First-principles data

| Crystal | System | Method | Remark | Reactive adsorption energy from the gas (negative if exothermic) [eV] |
|---|---|---|---|---|
| SiH2Cl2 over chlorinated rutile TiO2(110) bearing Cl at 2.6 nm⁻² in terminal and 2.6 nm⁻² in bridging sites | coverage 0.87 per nm², reacted: split into SiHCl2 (on O) and H (on Cl), 1 Si-H bond opened | rev-vdW-DF2//r²SCAN+rVV10 | not checked against measurements; depends on the slab's thickness; other products may be lower | -0.77 |